First-principles data

Fe2Ir (C2/m) was studied in r2SCAN, where its shear modulus equals 92.9 GPa, its modulus of elasticity equals 245 GPa, its Poisson ratio equals 0.32, its D_calc equals 12.9 g/cm^3, its bulk modulus under hydrostatic loading equals 225 GPa and its universal anisotropic index equals 1.5.

Within r2SCAN, CaAl2GeO6 (C2/c) is found to have an electron DOS mass mde of 0.47 m0, a conduction band effective density of states Nc at 300 K of 8.2e+18 per cm³, a spacing of the two lowest CBs of 1.86 eV, a hole eff. mass of 4.8 m0, an effective hole mass for density of states calculations of 6.9 m0 and an effective valence band density of states (300 K) of 4.5e+20 per cm³.

Within r2SCAN, Cr4PuSe8 (R-3m) is found to have a μ_Pu of 4.58 Bohr magnetons.

Mn5PdS8 (F-43m) was studied in r2SCAN, where its μ_0M_s equals 0.41 T and its spin polarisation P(EF) equals 91 %.

Within r²SCAN+rVV10, C8H10O2 (P21/c) is found to have a distance to the convex hull of 163 meV/atom, a cohesive energy of the solid of 4.79 eV atom⁻¹ and a D_calc of 1.41 g/cm^3.

AgCuLa (C2/m) was studied in r2SCAN, where its interband part of Im ε(ω) at a photon energy of 0.5 eV equals 79, its interband part of Im ε(ω) at a photon energy of 0.75 eV equals 56, its interband part of Im ε(ω) at a photon energy of 1 eV equals 40, its interband part of Im ε(ω) at a photon energy of 1.25 eV equals 27, its interband part of Im ε(ω) at a photon energy of 1.5 eV equals 19 and its interband part of Im ε(ω) at a photon energy of 2 eV equals 12.

BiCGeSc4 (Cmcm) was studied in r2SCAN, where its heat of formation equals -0.84 eV atom⁻¹.

Nb2Ni3Rh3 (Pmmm) was studied in r2SCAN, where its ħω_p equals 3.40 eV, its RMS Fermi velocity equals 3.54 ×10⁵ m/s, its ρλ equals 18.6 ×10⁻¹⁶ Ω m², its minimum plasma frequency equals 2.98 eV, its largest intraband plasma frequency equals 3.77 eV and its product of bulk resistivity and mean free path (ρ0λ) along the optimal axis equals 13.9 ×10⁻¹⁶ Ω m².

Within r²SCAN+rVV10, F3NaTl2 (Immm) is found to have a theoretical Eg^dir of 2.07 eV and a theoretical SOC-corrected band gap of 1.88 eV.

Within r²SCAN+rVV10, C10H9N3 (P-1) is found to have an average atomic basin volume of carbon from Bader analysis of 9.8 Å^3, an average atomic basin volume of hydrogen from Bader analysis of 6.1 Å^3 and an average atomic basin volume of nitrogen from Bader analysis of 18.6 Å^3.

Ba5LaPt4 (C2/m) was studied in r2SCAN, where its cell volume per atom equals 37.9 A^3/atom.

ErLi3Pm2Se6 (C2/m) was studied in r²SCAN shifted to the HSE06 gap, where its index of refraction at 589 nm for light polarized perpendicular to the ab-plane equals 2.57, its refractive index na at 589 nm equals 2.72 and its refractive index for 589 nm light polarised parallel to the b-axis equals 2.72.